Computed values

When Ba2SH2 (P-3m1, No. 164) is calculated with DFT (PBEsol), the average volume per atom is 24.8 Å^3/atom.

We ran DFT (PBEsol) on BAl3P3As (Pm, No. 6) and found that its average volume per atom is 18.6 Å^3/atom.

We ran r2SCAN meta-GGA on intermetallic CaPdLiZn (R3m, No. 160) and found that its average volume per atom is 20.4 Å^3/atom.

When AgTeO (P1, No. 1) is calculated with r2SCAN meta-GGA, the average volume per atom is 20.4 Å^3/atom.

We ran MACE-MPA-0 (machine-learned potential) on Zn7S2Se2Te3 (C2/m, No. 12) and found that its average volume per atom is 21.7 Å^3/atom.

When yttrium rhodium platinum boride (YRh2PtB) (P4/mmm, No. 123) is calculated with DFT (PBEsol), the average volume per atom is 14.6 Å^3/atom.

When yttrium cobalt platinum boride (Y2CoPtB) (P4/mmm, No. 123) (biaxially strained by +1.5% in the (110) plane) is calculated with DFT (PBEsol), the average volume per atom is 18.2 Å^3/atom.

When barium strontium zinc fluoride (BaSrZnF6) (Imm2, No. 44) is calculated with r2SCAN meta-GGA, the average volume per atom is 15.3 Å^3/atom.